r2SCAN predicts that Ga6Cu3Y2 (space group #189) has an interband ε2 (3 eV) of 20 and an interband ε2 (5 eV) of 7.0.
r2SCAN gives ZnPtYLa (space group #38) an interband ε2 (0.5 eV) of 86, an interband ε2 (0.75 eV) of 51, an interband ε2 (1 eV) of 39, an interband ε2 (1.25 eV) of 28, an interband ε2 (1.5 eV) of 22 and an interband ε2 (2 eV) of 11.
r2SCAN gives tricopper arsenide (Cu3As) (space group #59) an interband ε2 (0.5 eV) of 49, an interband ε2 (0.75 eV) of 38, an interband ε2 (1 eV) of 45, an interband ε2 (1.25 eV) of 43, an interband ε2 (1.5 eV) of 34 and an interband ε2 (2 eV) of 30.
r2SCAN gives hP16-WB3 (space group P63/mmc) an interband ε2 (3 eV) of 21 and an interband ε2 (5 eV) of 9.9.